compound	space group	method	remark	result
silver tantalum selenide (Ag$_3$TaSe$_4$)	P-43m	PBE	-	hole effective mass (harmonic mean over directions) 0.616 m0
tetragonal strontium titanium oxide	-	LDA	doubtful	hole effective mass (harmonic mean over directions) 1.550 m0
Zn$_8$S$_4$Se$_3$Te	Pm	PBEsol	-	hole effective mass (harmonic mean over directions) 0.305 m0
Mg3ZnCl8	P1	PBEsol	doubtful	hole effective mass (harmonic mean over directions) 1.867 m0
lithium sodium silver oxide (LiNa$_2$AgO$_2$)	C2/c	r2SCAN+rVV10	-	hole effective mass (harmonic mean over directions) 2.114 m0; highest zone-center phonon frequency of the computed cell 544.5 cm-1
InScGa2Al2N6	Cm	PBE	doubtful	hole effective mass (harmonic mean over directions) 0.681 m0
cadmium gallium tin oxide (Cd$_3$Ga$_2$SnO$_8$)	Cm	revTPSS	doubtful	hole effective mass (harmonic mean over directions) 1.268 m0
calcium cadmium tin oxide (CaCdSn$_2$O$_6$)	R3	PBEsol+D3	-	hole effective mass (harmonic mean over directions) 2.088 m0